formula & space group & case & theory & remark & result \\
\hline
amorphous Al2O3 with 7.2 OH per nm² & - & C atom (in C12H33HfN4; bonded to 3 H and N; one of 4 alike) of reacted Hf(NEtMe)4 (turned into C12H33HfN4 (with H from the slab, on O)), coverage 0.45 per nm² & r2SCAN ΔSCF on r2SCAN+rVV10 geometries & not checked against measurements; one small patch, and a learned potential made the glass; the surface is metastable, as it has a lower form; other products may be lower & ΔBE(C 1s) relative to C bonded to 3 H and 1 N in Hf(NEtMe)4(g) -0.13 eV; carbon 1s chemical shift (initial-state part only) vs. C bonded to 3 H and N in gas-phase tetrakis(ethylmethylamino)hafnium 0.54 eV; final-state contribution to the C 1s core-level shift relative to C bonded to 3 H and N in gas-phase Hf(NEtMe)4 -0.67 eV \\
bare cubic TaN(100), distorted & - & C atom (in C2H3O; bonded to 3 H and C) of reacted acetic acid (split into C2H3O (on Ta) and OH (on Ta)), coverage 0.65 per nm² & r2SCAN ΔSCF on r2SCAN+rVV10 geometries & not checked against measurements; the thin slab distorts; the surface is metastable, as it has a lower form; the slab is probably too thin, so it may be 0.4 eV off; other products may be lower & C 1s core-electron binding energy shift (ΔCEBE) from C attached to 3 H and another C in an isolated AcOH molecule, with the adsorbate-free slab's work function added -3.28 eV; C 1s BE shift due to initial-state effects (reference: C attached to 3 H and one other C in an isolated AcOH molecule, after addition of the work function of the surface without adsorbate) -0.75 eV; final-state relaxation component of the C 1s chemical shift referenced to C bonded to 3 H and C in the free AcOH molecule after adding the work function of the surface without the adsorbate -2.53 eV \\
hydroxylated monoclinic HfO₂(-111) surface (2.3 terminal OH/nm², 2.3 bridging OH/nm²) & - & C atom (bonded to 2 C and Si) of intact adsorbed SiPh(OMe)3, coverage 0.76 per nm² & r2SCAN ΔSCF on r2SCAN+rVV10 geometries & not checked against measurements & core-level C 1s binding-energy shift (relative to C bonded to 2 C and Si in gaseous SiPh(OMe)3) -0.88 eV; initial-state part of the C 1s shift (relative to C bonded to 2 C and Si in gaseous SiPh(OMe)3) 0.13 eV; final-state (screening) part of the C 1s shift (relative to C bonded to 2 C and Si in gaseous SiPh(OMe)3) -1.01 eV \\
(2×1)-reconstructed Si(100) surface with each dimer atom capped by one H & - & C atom (in C6H15O3Si; bonded to 2 H, O and C; one of 3 alike) of the adsorbed product of the step Si-H* + Si(OEt)4 → Si-Si(OEt)3* + EtOH, coverage 0.85 per nm² & r2SCAN ΔSCF on r2SCAN+rVV10 geometries & not checked against measurements; the product may have lower forms & core-level C 1s binding-energy shift (relative to C bonded to 2 H, O and C in gaseous Si(OEt)4) -0.94 eV; initial-state part of the C 1s shift (relative to C bonded to 2 H, O and C in gaseous Si(OEt)4) 0.50 eV; final-state (screening) part of the C 1s shift (relative to C bonded to 2 H, O and C in gaseous Si(OEt)4) -1.44 eV \\
clean TiN(100) & - & C atom (bonded to H and 2 C; one of 3 alike) of intact adsorbed (benzene)(1,3-cyclohexadiene)ruthenium, coverage 0.86 per nm² & r2SCAN ΔSCF on r2SCAN+rVV10 geometries & not checked against measurements; partly dissociated, with a bond stretched by over 18% & core-level C 1s binding-energy shift (relative to C bonded to H, 2 C and Ru in gaseous Ru(C6H6)(chd), 1.42, 1.42 and 2.21 Å from its heavy neighbours, after adding the adsorbate-free surface's work function) -3.22 eV; initial-state part of the C 1s shift (relative to C bonded to H, 2 C and Ru in gaseous Ru(C6H6)(chd), 1.42, 1.42 and 2.21 Å from its heavy neighbours, after adding the adsorbate-free surface's work function) -0.53 eV; final-state (screening) part of the C 1s shift (relative to C bonded to H, 2 C and Ru in gaseous Ru(C6H6)(chd), 1.42, 1.42 and 2.21 Å from its heavy neighbours, after adding the adsorbate-free surface's work function) -2.69 eV \\
pristine W(110) & - & C atom (in CH3; bonded to 3 H, and to 3 W of the surface; one of 2 alike) of reacted AlMe3 (split into CH3Al (on W) and 2 × CH3 (on W)), coverage 0.88 per nm² & PBEsol ΔSCF on r2SCAN+rVV10 geometries & not checked against measurements; other products may be lower & C 1s core-level shift with respect to C bound to 3 H and Al in gaseous TMA, after addition of the adsorbate-free surface work function -0.15 eV \\
bare Mo(110) & - & C atom (bonded to H, 2 C and Ru; one of 2 alike) of intact adsorbed RuCp2, coverage 0.89 per nm² & PBEsol ΔSCF on r2SCAN+rVV10 geometries & not checked against measurements; partly dissociated, with a bond stretched by over 18% & chemical shift of the carbon 1s binding energy relative to C with one H, 2 C and one Ru as neighbours in ruthenocene vapour, with the surface's pre-adsorption work function added -1.19 eV \\
Si-terminated bare CoSi₂(111) surface (outermost trilayer Si-Co-Si) & - & C atom (in CO; bonded to O, and to Co of the surface) of reacted COS (split into CO (on Co) and S (on Co and Si)), coverage 0.91 per nm² & PBEsol ΔSCF on r2SCAN+rVV10 geometries & not checked against measurements; other products may be lower & C 1s BE shift (adsorbate-free surface WF added, ref. C bound to O and S in COS gas) -3.96 eV \\
bare Ru(0001) & - & C atom (in C3H7Cl2Si; bonded to 3 H and C) of reacted Si(nPr)Cl3 (split into C3H7Cl2Si (on Ru) and Cl (on Ru)), coverage 0.99 per nm² & RPBE ΔSCF on r2SCAN+rVV10 geometries & not checked against measurements; other products may be lower; the hole is probably overscreened in this small cell; a charge-transfer final state, so the main line may lie higher & core-level C 1s binding-energy shift (relative to C bonded to 3 H and C in gaseous Si(nPr)Cl3, after adding the adsorbate-free surface's work function) -0.87 eV \\
bare Ir(111) & - & C atom (bonded to H and 2 C, and to 2 Ir of the surface; C-C 1.45 to 1.48 Å, C-surface Ir 2.14 to 2.34 Å) of intact adsorbed CoCp2, coverage 0.98 per nm² & r2SCAN ΔSCF on r2SCAN+rVV10 geometries & not checked against measurements; partly dissociated, with a bond stretched by over 18% & EB(C 1s) + Φ(adsorbate-free surface) − EB(C 1s of C bonded to 4 H in gas-phase CH₄) -0.53 eV; initial-state C 1s binding energy shift (vs. C bound to 4 H in gaseous CH₄, work function of the adsorbate-free surface added) 3.94 eV; screening contribution to the C 1s binding energy shift with respect to C bound to 4 H in gaseous CH₄, with the work function of the adsorbate-free surface added -4.47 eV \\
α-quartz SiO2 & P3221 & interstitial C, charge 0, atom: C with 1 O at 1.24 Å and 2 Si at 1.87 Å, part of the defect & r2SCAN ΔSCF & such values missed their lab check & C 1s core-level binding energy shift relative to substitutional C on the Si site in charge state 0 -6.09 eV; C 1s BE shift due to initial-state effects, relative to the C-on-Si defect at q = 0 -5.50 eV; final-state relaxation contribution to the C 1s BE shift (reference: C on the Si sublattice at charge 0) -0.59 eV \\
bare hexagonal La2O3(0001) & - & C atom (in C2H6N; bonded to 3 H and N, and to La of the surface) of the adsorbed product of the step SiMe3(NMe2) → SiMe3* + NMe2*, coverage 0.83 per nm² & HSE06 ΔSCF on r2SCAN+rVV10 geometries & not checked against measurements; the product may have lower forms; a little less sure, as it converged slowly & XPS chemical shift of C 1s with respect to C bonded to 3 H and one N in gaseous (dimethylamino)trimethylsilane -0.83 eV \\
non-crystalline InGaZnO₄ carrying 6.9 OH per nm² of surface & - & C atom (bonded to 3 H and Si; one of 3 alike) of intact adsorbed SiMe3Cl, coverage 0.86 per nm² & HSE06 ΔSCF on r2SCAN+rVV10 geometries & not checked against measurements; one small patch, and a learned potential made the glass; the surface is metastable, as it has a lower form; partly dissociated, with a bond stretched by over 18%; at best metastable, as a reacted form is lower & C 1s binding energy minus that of C bonded to 3 H and one Si in Si(CH3)3Cl gas -1.35 eV \\
pristine Rh(111) & - & C atom (bonded to 2 C and 2 Co) of intact adsorbed dicobalt hexacarbonyl tert-butylacetylene, coverage 1.01 per nm² & PBEsol ΔSCF on r2SCAN+rVV10 geometries & not checked against measurements; at best metastable, as a reacted form is lower & core-level C 1s binding-energy shift (relative to C bonded to 2 C and 2 Co in gaseous CCTBA, after adding the adsorbate-free surface's work function) -1.34 eV \\
4H-SiC & P63mc & S on Si's site, 4H polytype, charge -2, on the Si site with 4 C at 1.88 to 1.89 Å, atom: C with 3 Si at 1.84 to 1.91 Å and 1 S at 1.86 Å, 1.9 Å from the defect & r2SCAN ΔSCF & such values missed their lab check & ΔEB(C 1s) relative to the same site in the perfect lattice -0.46 eV; C 1s core-level binding energy shift relative to the average over C sites in the perfect crystal -0.49 eV; C 1s BE shift due to initial-state effects, relative to the same lattice site in the pristine bulk -0.08 eV; screening contribution to the C 1s binding-energy shift with respect to the corresponding site in the pristine crystal -0.38 eV \\
β-Si3N4(0001) with 6.0 F and 6.0 NH per nm² & - & C atom (in CH3; bonded to 3 H, and to Si of the surface) of reacted AlMe3 (split into C2H6AlF (with F from the slab, with no bond to the surface) and CH3 (on Si)), coverage 0.67 per nm² & PBEsol ΔSCF on r2SCAN+rVV10 geometries & not checked against measurements; other products may be lower & C 1s CLS (reference: C bonded to 3 H and Al in TMAl gas) 0.25 eV \\
Si₀.₅Ge₀.₅(100)-(2×1):H with one H per dimer atom & - & C atom (in C6H18HfN3; bonded to 3 H and N; one of 6 alike) of the adsorbed product of the step Si-H* + Hf(NMe2)4 → Si-Hf(NMe2)3* + HNMe2, coverage 0.82 per nm² & PBEsol ΔSCF on r2SCAN+rVV10 geometries & not checked against measurements; one random arrangement of the alloy; the product may have lower forms & C 1s BE shift from C attached to 3 H and one N in TDMAHf vapor -0.20 eV \\
bare C54-TiSi2(001) & - & C atom (bonded to 3 H and C) of intact adsorbed EtSH, coverage 0.64 per nm² & PBEsol ΔSCF on r2SCAN+rVV10 geometries & not checked against measurements; the thin slab distorts; the surface is metastable, as it has a lower form; the hole is probably overscreened in this small cell; a charge-transfer final state, so the main line may lie higher & core-level C 1s binding-energy shift (relative to C bonded to 3 H and C in gaseous EtSH, after adding the adsorbate-free surface's work function) -0.91 eV \\
pristine Co(0001) & - & C atom (bonded to 2 H, O and C) of intact adsorbed EtOH, coverage 1.19 per nm² & PBEsol ΔSCF on r2SCAN+rVV10 geometries & not checked against measurements & core-level C 1s binding-energy shift (relative to C bonded to 2 H, O and C in gaseous EtOH, after adding the adsorbate-free surface's work function) -0.84 eV \\
diamond (C) & - & Cᵢ, charge -2, atom: C with 4 C at 1.33 to 1.60 Å, part of the defect & PBEsol ΔSCF on r2SCAN geometries & such values missed their lab check & C 1s core-level shift relative to the perfect crystal -3.93 eV \\
clean NiSi(010) surface (indexed in Pnma with b as the shortest axis) & - & C atom (bonded to 3 H and Pt; C-Pt 2.05 Å; one of 2 alike) of intact adsorbed Pt(MeCp)Me3, coverage 0.89 per nm² & RPBE ΔSCF on r2SCAN+rVV10 geometries & not checked against measurements; the thin slab distorts; the surface is metastable, as it has a lower form; partly dissociated, with a bond stretched by over 18%; at best metastable, as a reacted form is lower & C 1s binding energy plus the adsorbate-free surface's work function, minus the 1s binding energy of C bonded to 3 H and Pt in gas-phase Pt(MeCp)Me3 -0.73 eV \\
bare Ge(100), with buckled dimers (p(2×2)) & - & C atom (in C9H24HfN3; bonded to 3 H and C; C-C 1.51 Å; one of 2 alike) of the adsorbed product of the step Hf(NEtMe)4 → Hf(NEtMe)3* + NEtMe*, coverage 0.78 per nm² & PBEsol ΔSCF on r2SCAN+rVV10 geometries & not checked against measurements; the product may have lower forms & ΔBE(C 1s) vs. C bonded to 3 H and 1 C in Hf(NEtMe)4(g) -0.64 eV \\
pristine Cu(111) & - & C atom (bonded to 3 H and Si; one of 3 alike) of intact adsorbed SiMe3Cl, coverage 1.14 per nm² & PBEsol ΔSCF on r2SCAN+rVV10 geometries & not checked against measurements; the hole is probably overscreened in this small cell & C 1s XPS chemical shift vs. C bonded to 3 H and Si in TMCS vapor with the work function of the adsorbate-free surface added -0.95 eV \\
model 2 of a 4H-SiC slab with SiO₂-covered polar surfaces & - & C atom (bonded to 4 Si at 1.88 to 1.98 Å; 2.0 Å from the defect's centre; 1.3 Å into the 4H-SiC from the interface at the Si face (0001) of 4H-SiC) at a Si dangling bond (backed by three C) (charge -1; 0.5 Å into the 4H-SiC from the interface at the Si face (0001) of 4H-SiC) in a stack & PBEsol ΔSCF on HSE06 geometries & atoms' shifts narrowly missed their lab check; one small model of the interface & ΔEB(C 1s) relative to the mean EB inside the 4H-SiC without the defect -0.56 eV; initial-state part of ΔEB(C 1s) w.r.t. the mean EB of interior sites in 4H-SiC with the defect absent -0.54 eV; total minus initial-state C 1s core-level shift, both referenced to the mean line inside defect-free 4H-SiC -0.02 eV \\